First-principles data

According to r2SCAN+U, K2Fe2VO5(PO4) (#12) has a bulk modulus B of 42 GPa.
At the r²SCAN level, CaCoCrWSe6 (#1) shows a heat of formation of -0.83 eV atom⁻¹.
According to r2SCAN+U, Li2FeV(P2O7)2 (P1) has a calculated direct gap E_g^dir of 1.39 eV.
At the r2SCAN+U+rVV10 level, TiN2O6 (P-31c) shows a heat of formation of -0.99 eV atom⁻¹.
At the r2SCAN+rVV10 level, NdMnAsTe (Pmmn) shows a G-modulus of 33 GPa and a modulus of elasticity of 83 GPa.
According to r²SCAN, NiScF7 (#74) has a volumetric mass density of 3.27 g/cm3, an E_compound − E_competing phases of 20 meV atom⁻¹ and a cohesive energy of the solid of 4.37 eV atom⁻¹.
At the r²SCAN level, La2ZnO4 (#129) shows a calculated direct gap E_g^dir of 2.86 eV.
At the HSE level, MnAl2Si (#136) shows a calculated direct gap E_g^dir of 1.13 eV.